First-principles data

Crystal  Space group  Case  Theory  Remark  Result
tetragonal dilithium oxide  P4_2/mnm, #136  (101) surface, thickness t = 12.4 Å  MACE-MPA-0 (machine-learned potential)  -  surface energy 0.84 J/m2
monoclinic Sr3SeTeS  C2/m, #12  -  r²SCAN  -  formation energy -2.25 eV/atom
monoclinic tungsten tantalum arsenide WTaAs3  C2/m, #12  (100) surface, thickness t = 22.1 Å  r2SCAN+SOC  -  density of states within about 0.2 eV of the Fermi level 0.434 states/eV per atom
orthorhombic Cu2AgAsS4  Pmn2_1, #31  -  HSE06  -  volume 19.8 Å³/atom
rhombohedral Ta2Mn3Ni intermetallic  R-3m, #166  -  BEEF-vdW  -  computed band gap 0.00 eV
barium copper sulfide fluoride  -  (100) slab, ~8 Å thick, outermost F replaced by Br  optB86b-vdW  -  ionization potential 4.87 eV
monoclinic silver mercury indium sulfide AgHg2InS4  Cm, #8  (010) surface, thickness t = 8.2 Å  PBEsol  -  electron affinity 4.46 eV
monoclinic ScTiPd3Au4 intermetallic  Cm, #8  -  PET-MAD-S 1.6 (machine-learned potential)  -  volume 16.5 Å³/atom
Cs3TeO3F3  R3  -  HSE06  -  lattice constant a 6.774 Å; lattice constant c 16.63 Å
monoclinic Au6AgIn3 intermetallic  P2_1/m, #11  (001) surface, thickness t = 10.1 Å  MS0  doubtful: it includes the strain energy of another functional's geometry  surface energy 0.72 J/m2
Ag4Al3  C2/m  (100) surface, 11.0 Å film  PET-OMat-S (machine-learned potential)  -  surface energy 0.84 J/m2
trigonal PbPtAsO6  P312, #149  neutral Cu interstitial (Cu_i), 27-atom host supercell  r²SCAN  -  largest shift of a host atom 0.187 Å